Calculated properties

rev-vdW-DF2 run on surface decomposition of HCO* to CH* + O* on the Si termination of Mo5Si3(110) finished: carbon-oxygen distance in the activated complex (bond being broken) = 1.71 Å, magnitude of the imaginary frequency at the transition state in the rigid-slab approximation = 411 cm-1, net adsorbate charge at the transition state from Bader analysis = -1.51 e, ΔZPE‡ (forward) = -0.06 eV
rev-vdW-DF2 run on the reaction HCHO* → CH2* + O* on Ru(0001) precovered with 1.3 cod per nm², 1.59 nm² cell, cod: 1,5-cyclooctadiene finished: carbon-oxygen distance in the activated complex (bond being broken) = 2.03 Å, magnitude of the imaginary frequency at the transition state in the rigid-slab approximation = 437 cm-1, net adsorbate charge at the transition state from Bader analysis = -0.91 e, ΔZPE‡ (forward) = -0.08 eV
rev-vdW-DF2 run on the reaction HCHO* → CH2* + O* on Rh(111) precovered with 3.0 CH2CHCH2 per nm², 1.01 nm² cell finished: carbon-oxygen distance in the activated complex (bond being broken) = 2.13 Å, magnitude of the imaginary frequency at the transition state in the rigid-slab approximation = 376 cm-1, net adsorbate charge at the transition state from Bader analysis = -0.76 e, ΔZPE‡ (forward) = -0.08 eV